Calculated properties

formula; space group; system; method; energy relative to the unstrained cell [meV/atom]; uniaxial stress, positive in tension [GPa]
BaLa₂Nb₂O₉; I4/mmm, #139; +0.5% uniaxial strain along [100]; GGA-PBEsol; 0.252; 1.309
PdPt₂NiGe₂; P3m1, #156; -1.5% uniaxial strain along [1-100]; MACE-MPA-0 (machine-learned potential); 1.116; -1.568